DFT results

crystal, space group, system, functional, remark, result
amorphous phase of SiO2, -, "one N2 molecule, at the minimum-energy site of one simulation cell, centre 3.22 Å from the closest atom of the guest-free glass, closest contact N···O = 3.15 Å", r²SCAN+rVV10, not checked against measurements; a learned potential made the glass, "solution energy (from the free gas, negative if bound) -0.32 eV; zero-point correction to the solution energy 0.02 eV"
Ta4N3, I4/mmm, "W_Ta, ordered alloy, preferred inequivalent site, μ upper bounds from elemental references or spontaneous vacancy formation, without competing compounds", PBEsol on r²SCAN geometries, not checked against measurements, "solution energy (Ta-rich, W from bulk W) 1.12 eV; solution energy (N-rich, W from bulk W) 0.11 eV"
Ir, Fm-3m, Na_Ir, RPBE on r²SCAN geometries, not checked against measurements, solution energy (against bulk Na) 1.63 eV
TiTaN2, I41/amd, "W on Ti's site, an ordered alloy", optB86b-vdW on r²SCAN geometries, not checked against measurements, solution energy (against bulk W and bulk Ti) 3.96 eV
an extra Rh atom in amorphous Ru50Ti50, -, "relaxed from the largest voids, mean over sites", PBEsol on r²SCAN geometries, not checked against measurements; a learned potential made the glass, solution energy (against bulk Rh) -0.85 eV; solution energy at the easiest hop's saddle (against bulk Rh) 0.47 eV
MoSi2, I4/mmm, Na_i, DFT (r2SCAN), not checked against measurements; may not be converged with the cell's size; it pushes an atom of Si off its site, solution energy (against bulk Na) 7.44 eV
RhAl, Pm-3m, "B bound to the Rh vacancy, B coordinated by 8 Al and 6 Rh, vacancy formation energy included, B referenced to α-rhombohedral boron and removed Rh to elemental Rh", r²SCAN+rVV10 on rescaled r²SCAN geometries, not checked against measurements, solution energy (without zero-point energy) 4.57 eV
"amorphous Si28B6P4O75 (BPSG, 3 B : 2 P : 14 Si)", -, "one Ne atom, at the minimum-energy site of one simulation cell, centre 3.09 Å from the closest atom of the guest-free glass, closest contact Ne···O = 3.09 Å", PBE0-D3(BJ) on r²SCAN+rVV10 geometries, not checked against measurements; the glass is a bond-switching model, "solution energy (from the free gas, negative if bound) -0.08 eV"
amorphous SiCN:H with a hydrogen content of 39 at.% (simulation cell Si36N22C28H54), -, "one Xe atom, at the minimum-energy site of one simulation cell, centre 2.69 Å from the closest atom of the guest-free glass, closest contact Xe···H = 2.78 Å", r²SCAN on r²SCAN+rVV10 geometries, not checked against measurements; the glass is a bond-switching model, "solution energy (from the free gas, negative if bound) 0.12 eV"
W, Pm-3n, "Cu_W, most favorable crystallographically distinct site", PBEsol on r²SCAN geometries, not checked against measurements, solution energy (against bulk Cu) 1.10 eV
TaC, Fm-3m, "O bound to the Ta vacancy, 5 Ta adjacent to O, host C shifted off the ideal sites, including the cost of creating the vacancy, O supplied by H2O with H2 evolution, pure Ta as reference for the removed atom", PBEsol on rescaled r²SCAN geometries, not checked against measurements, solution energy (without zero-point energy) 5.32 eV; solution energy (with zero-point energy from r2SCAN) 5.09 eV
Ni, Fm-3m, "N–vacancy complex, FM, N coordinated by 5 Ni, including the vacancy formation energy, relative to N2 gas", r²SCAN on rescaled RPBE geometries, not checked against measurements; this functional tends to overestimate metals' moments, solution energy (without zero-point energy) 2.16 eV; solution energy (with zero-point energy from RPBE) 2.18 eV